(110) tetragonal ordered W₀.₅Mo₀.₅Si₂ surface [P4/mmm], 6.8 Å film / optB88-vdW / N(E) within ~0.2 eV of E_F: 0.616 states/eV per atom
trigonal N₃V₂ [P3̄m1] / r2SCAN / N(E) within ~0.2 eV of E_F: 0.463 states/eV per atom
trigonal HfSeTe [P3m1] / PBEsol / N(E) within ~0.2 eV of E_F: 0.240 states/eV per atom
(100) 2H AlCu₃ martensite surface, 6.4 Å film / LDA / N(E) within ~0.2 eV of E_F: 0.439 states/eV per atom